Calculated properties

At the PBEsol level, orthorhombic PtNi7 (Cmmm, #65) (ε_biax = +0.8% in the (001) plane) shows a volume of 11.1 Å³/atom.
At the TM level, Pt2Cu3Au3 (P2/m) (P2/m order with 67% unlike pairs) shows a calculated band gap of 0.00 eV.